DFT results

Q: What does GGA-PBEsol give for a sheet of SnPt4Se10?
A: The ionization potential is 5.4 eV.

Task: estimate the r²SCAN+rVV10 result for Mn2IrCu (C2/m).
Answer: DOS within ~0.4 eV of EF 0.686 states/eV per atom and largest single-site spin moment (m_max) 3.425 μ_B

Task: estimate the HSE06@PBE result for rhombohedral Ga2CS (R3m).
Answer: calculated band gap 1.8 eV

Task: estimate the GGA-PBEsol result for Mg3PSb (P3m1) (remark: doubtful).
Answer: static εr 26